Calculated properties

| Crystal | Space group | Case | Method | Remark | Result |
|---|---|---|---|---|---|
| aminated monoclinic HfO2(001), with 3.8 bridging NH2 and 3.8 bridging OH per nm² | - | band of the O-H stretch of hydrogen-bonded OH bonded to two Hf (the higher in wavenumber of 2 such; one mode per cell) at the reacting site after the step N-H* + HfCl4 → N-HfCl3* + HCl, 1.1 nm² cell | r2SCAN+rVV10 | the product may have lower forms | mean bond distance of the stretching bonds 1.003 Å; Cartesian harmonic force constant k coupling the two atoms along their bond 30.8 eV/Å²; hydrogen-to-oxygen distance in the hydrogen bond 1.66 Å |
| N,H-codoped monoclinic ZrO2 (P21/c) with N on 1.56% and H on 1.56% of anion sites | - | unstrained Zr32O62NH supercell | r2SCAN+rVV10 | - | density 5.805 g/cm3; effective IR-active phonon frequency 355 1/cm |
| Rh(EtCp)(cod) adsorbed on Rh(111) precovered with 7.6 O per nm² | - | 1.57 nm² cell, cod: 1,5-cyclooctadiene | optB88-vdW//rev-vdW-DF2 | the same calculation in rev-vdW-DF2 missed its lab check on clean surfaces; includes a transfer of charge that depends on the cell, and is probably overstated; the layer has a lower arrangement that the search missed; the search may have missed a lower arrangement of the layer | surface binding energy of the adsorbate, E_b (negative if bound) -1.66 eV |
| V2N | P-31m, no. 162 | Li diffusion by exchange with a vacancy, on the V sublattice, in a pair with one V vacancy | PBEsol on r2SCAN geometries | the same calculation in r2SCAN missed its lab check; a structure wasn't relaxed in its final electronic state | Q at fixed vacancy concentration 2.58 eV |
| α-quartz SiO2 | P3221 | S on O's site next to Sn on Si's site, charge +1, spin 1/2, about C1 symmetry, nucleus: Si with 3 O at 1.58 to 1.59 Å and 1 S at 2.17 Å, 2.17 Å from the atom with the most spin | HSE06 | the isotropic part lacks core polarization | A_iso(²⁹Si) 20.7 MHz; anisotropic HF interaction constant b for ²⁹Si (defined by A∥ = a + 2b) 0.48 MHz |
| clean InN(10-10) | - | neutral As atom on N's site, 1.61 nm² cell | r2SCAN+rVV10 | - | q(As) from Bader partitioning, first atomic layer -0.72 e; net Bader charge on the As atom in the second atomic layer -0.87 e; q(As) from Bader partitioning, layer 3 -1.02 e; atoms-in-molecules charge of As, fourth atomic layer -1.00 e; Bader charge of As in the sixth atomic layer -1.01 e |
| a free-standing (-111) film of 6 cation layers cut from monoclinic (P21/c) ZrO2 | - | 2×1 cell, bare, doped with 2 Al for Zr and 1 O vacancy per 89 Å² cell, dopants in the outermost cation layer | one-shot HSE06 on r2SCAN+rVV10 orbitals and geometries | not checked against measurements; the k-mesh can miss a band edge | IE (dopant-side face) 7.22 eV; VBM depth below the far-side vacuum level 7.60 eV; electron affinity (E_vac − E_C), near-dopant face 2.12 eV; electron affinity (EA) at the face farther from the dopants 2.51 eV; theoretical band gap E_g (counting any surface states) 5.09 eV |
| aqueous [Sc(C2O4)(OH)(H2O)4] | - | pentagonal bipyramidal, singlet, ligand bound by 2 carboxyl O; ligand, in any protonation state: oxalate | B3LYP-D4/C-PCM with 12 explicit outer waters | - | average Sc–O(carboxyl) bond length 2.175 Å; mean scandium–oxygen distance for coordinated OH⁻ 2.000 Å; average Sc–O distance to the coordinated water molecules 2.257 Å; number of solute–outer water hydrogen bonds with the solute as donor 6; number of HOH···solute hydrogen bonds from the outer waters 6 |
| polar orthorhombic (Pca21) Hf0.25Zr0.75O2 with Ba on 3.12% of the cation sites and compensating vacancies on 1.56% of the O sites | - | stress-free, one quasi-random Zr24Hf7BaO63 cell, lowest unconstrained path found for polarization reversal in 32 formula units | LDA | not checked against measurements | ferroelectric switching barrier 49.4 meV per formula unit |
| fifth intermediate in the aqueous cleavage of the Si-N bond of Si(NH2)3-N(SiH3)2 (a cluster model of silicon nitride) by HF with H3PO4 | - | 3 further explicit waters, etchant at 1 mol/L, its parts already together, associative path; at this point: adduct | ωB97M-V/SMD//B3LYP-D4 | - | Si–N(leaving group) Wiberg bond index 0.65; intrinsic atomic orbital (IAO) charge on the Si center 1.70 e; IAO partial charge of the leaving nitrogen atom -1.32 e |
| Sc-doped antipolar orthorhombic Pbca Hf0.5Zr0.5O2 with 12.5% Sc on the cation sites and 3.12% charge-compensating O vacancies on the O sites | - | on a (111) polar-phase template at +2% epitaxial strain, in its own energetically favored orientation, one Hf14Zr14Sc4O62 quasirandom configuration | r2SCAN+rVV10 | not checked against measurements | shortest edge length of the pseudo-cubic unit cell 5.066 Å; intermediate pseudo-cubic cell parameter 5.123 Å; maximum pseudocubic lattice parameter 5.247 Å |
| dissociative attachment of an electron to an isolated YCl3(thf) molecule to give atomic chlorine and an YCl2(thf)⁻ anion made up of loosely bound fragments | - | thf: tetrahydrofuran | B2GP-PLYP-D3(BJ)//ωB97X-D3(BJ) | not checked against measurements | thermochemical threshold E_th(0 K) 5.20 eV |